First-principles data

1. hydrolytic cleavage of Ge–H by liquid water in the GeH(SiH₃)(OH)–H cluster representing SiGe, direct mechanism in pure water, no adduct, 3 extra explicit H2O: ωB97M-V/SMD//B3LYP-D4 (remark: this method missed its lab check) Gibbs energy of the reactant complex relative to the separated reactants (25 °C) 17.7 kJ/mol, Gibbs energy of the transition state relative to the separated reactants (Ge-O forms, Ge-H breaks and 3 H transfers, 25 °C) 161.7 kJ/mol, Gibbs energy of the product complex relative to the separated reactants (25 °C) -3.0 kJ/mol